Computed values

Na₂AgTl₃S₆ (space group C2/m, #12) by PBEsol → mean distance from Ag to its 6 nearest neighbours 2.730 Å, mean distance from Na to its 6 nearest neighbours 2.849 Å